| Formula | Space group | System | Functional | Remark | Result |
|---|---|---|---|---|---|
| MgGa2GeN4 | I-4 | +0.75% biaxial strain in the (001) plane | PET-OMat-S (machine-learned potential) | - | strain energy E$_{s}$ 0.999 meV/atom; mean in-plane stress (negative in compression) 1.760 GPa |
| Ga$_{4}$N$_{3}$As | P3m1 | -3% uniaxial strain along [1-100] | GFN1-xTB (tight binding) | - | strain energy E$_{s}$ 4.707 meV/atom; uniaxial stress σ (positive in tension) -3.270 GPa |
| InGaZnO4 | R3m | -1% uniaxial strain along [0001] | PET-OMat-S (machine-learned potential) | - | strain energy E$_{s}$ 0.611 meV/atom; uniaxial stress σ (positive in tension) -1.610 GPa |
| Li$_{9}$Ge$_{4}$ | P6$_{3}$/mmc | -1.2% uniaxial strain along [0001] | PET-MAD-S 1.6 (machine-learned potential) | - | strain energy E$_{s}$ 0.824 meV/atom; uniaxial stress σ (positive in tension) -1.427 GPa |
| tetragonal TiBaO$_{3}$ | P4mm | +0.8% biaxial strain in the (110) plane | DFT-LDA | - | strain energy E$_{s}$ 1.577 meV/atom; mean in-plane stress (negative in compression) 2.498 GPa |
| Be5Pd | F-43m | -0.5% biaxial strain in the (110) plane | PET-OMat-S (machine-learned potential) | - | strain energy E$_{s}$ 0.504 meV/atom; mean in-plane stress (negative in compression) -1.819 GPa |
| InSc$_{2}$N$_{3}$ | C2/m | +4.5% shear strain between [001] and [010] | PET-OMAD-S (machine-learned potential) | - | strain energy E$_{s}$ 10.14 meV/atom; σ$_{shear}$ 6.223 GPa |
| C | Fd-3m | -0.5% biaxial strain in the (111) plane | AIREBO (force field) | - | strain energy E$_{s}$ 1.258 meV/atom; mean in-plane stress (negative in compression) -7.268 GPa |
| PdPtSi$_{2}$ | Pmc2$_{1}$ | +3.6% biaxial strain in the (010) plane | MACE-MPA-0 (machine-learned potential) | - | strain energy E$_{s}$ 24.03 meV/atom; mean in-plane stress (negative in compression) 6.683 GPa |
| Si$_{2}$C$_{3}$ | I-4m2 | +5.4% shear strain between [110] and [001] | DFT (PBE) | - | strain energy E$_{s}$ 20.13 meV/atom; σ$_{shear}$ 12.48 GPa |
| W3MoS8 | P-6m2 | +1.5% biaxial strain in the (0001) plane | CHGNet 0.3.0+D3(BJ) (machine-learned potential) | - | strain energy E$_{s}$ 5.570 meV/atom; mean in-plane stress (negative in compression) 3.268 GPa |
| MoMgPb$_{2}$O$_{6}$ | I4/m | -3% biaxial strain in the (001) plane, other dimensions held | DFT-LDA | - | strain energy E$_{s}$ 24.38 meV/atom; mean in-plane stress (negative in compression) -11.60 GPa |
| ZrTi2GeO8 | P2 | +3% uniaxial strain along [010], other dimensions held | rigid-ion Morse (force field) | - | strain energy E$_{s}$ 11.12 meV/atom; uniaxial stress σ (positive in tension) 9.734 GPa |
| GaN | - | +3.6% biaxial strain in the (0001) plane | DFT (r2SCAN) | - | strain energy E$_{s}$ 37.53 meV/atom; mean in-plane stress (negative in compression) 13.91 GPa |
| CsBa2AsCl2 | P-6m2 | +2.25% uniaxial strain along [11-20] | MACE-MPA-0 (machine-learned potential) | - | strain energy E$_{s}$ 1.805 meV/atom; uniaxial stress σ (positive in tension) 0.643 GPa |
| L11 CuNi | - | +1% biaxial strain in the (0001) plane | PET-OMat-S (machine-learned potential) | - | strain energy E$_{s}$ 2.473 meV/atom; mean in-plane stress (negative in compression) 3.448 GPa |
| SnSiO4 | Pmn21 | +1.2% biaxial strain in the (001) plane | PET-MAD-S 1.6 (machine-learned potential) | - | strain energy E$_{s}$ 3.590 meV/atom; mean in-plane stress (negative in compression) 4.839 GPa |
| MoZrP$_{2}$ | Imm2 | +0.5% uniaxial strain along [001] | PET-OMAD-S (machine-learned potential) | - | strain energy E$_{s}$ 0.226 meV/atom; uniaxial stress σ (positive in tension) 0.886 GPa |
| InAlAsBi | Pmm2 | -1% biaxial strain in the (100) plane | PBEsol+D3 | - | strain energy E$_{s}$ 1.836 meV/atom; mean in-plane stress (negative in compression) -1.004 GPa |
| GeSi$_{2}$ | P3m1 | -1% uniaxial strain along [0001] | DFT (PBEsol) | - | strain energy E$_{s}$ 1.109 meV/atom; uniaxial stress σ (positive in tension) -1.670 GPa |
| VTiNb$_{2}$Si$_{4}$ | Pmm2 | +2.4% uniaxial strain along [100], other dimensions held | MACE-MPA-0 (machine-learned potential) | doubtful: it relaxed to a cell whose proportions differ from the given one's by over 8% | strain energy E$_{s}$ 6.179 meV/atom; uniaxial stress σ (positive in tension) 5.348 GPa |
| Ge$_{7}$Sn | P3m1 | +3% biaxial strain in the (0001) plane | GFN1-xTB (tight binding) | - | strain energy E$_{s}$ 14.52 meV/atom; mean in-plane stress (negative in compression) 3.178 GPa |
| L12 Pt3Ag | Pm-3m | +1% biaxial strain in the (110) plane | PET-OMat-S (machine-learned potential) | - | strain energy E$_{s}$ 2.839 meV/atom; mean in-plane stress (negative in compression) 2.857 GPa |
| Li$_{3}$NaH$_{4}$ | Pmmm | -1.5% biaxial strain in the (100) plane | SevenNet-0+D3(BJ) (machine-learned potential) | - | strain energy E$_{s}$ 1.478 meV/atom; mean in-plane stress (negative in compression) -1.858 GPa |
| TiZrCl$_{8}$ | P2 | +1.5% biaxial strain in the (001) plane | PBE+D3(BJ) | - | strain energy E$_{s}$ 0.821 meV/atom; mean in-plane stress (negative in compression) 0.509 GPa |
| half-Heusler NiHfSi | - | -2.25% biaxial strain in the (001) plane | PET-OMat-S (machine-learned potential) | - | strain energy E$_{s}$ 17.31 meV/atom; mean in-plane stress (negative in compression) -7.920 GPa |
| Mn$_{2}$BaSb$_{2}$ | I4/mmm | -2.4% uniaxial strain along [110] | MACE-MPA-0 (machine-learned potential) | not the ground state | strain energy E$_{s}$ 2.061 meV/atom; uniaxial stress σ (positive in tension) -1.058 GPa |
| BiInSb2Te6 | Cm | +1% uniaxial strain along [010] | PBE+D3(BJ) | - | strain energy E$_{s}$ 0.439 meV/atom; uniaxial stress σ (positive in tension) 0.466 GPa |
| Nb$_{2}$AsP | Cc | +0.8% biaxial strain in the (001) plane | DFT (r2SCAN) | - | strain energy E$_{s}$ 2.112 meV/atom; mean in-plane stress (negative in compression) 2.496 GPa |
| wurtzite ZnSe | P6$_{3}$mc | +2% biaxial strain in the (0001) plane | Stillinger-Weber (force field) | - | strain energy E$_{s}$ 6.552 meV/atom; mean in-plane stress (negative in compression) 2.376 GPa |
| Ba$_{2}$SeS | P4/mmm | +3.6% biaxial strain in the (001) plane | DFT (PBEsol) | - | strain energy E$_{s}$ 24.72 meV/atom; mean in-plane stress (negative in compression) 3.079 GPa |
| CrNbSi | P-62m | +1.6% uniaxial strain along [11-20], other dimensions held | PET-OMat-S (machine-learned potential) | - | strain energy E$_{s}$ 3.863 meV/atom; uniaxial stress σ (positive in tension) 5.385 GPa |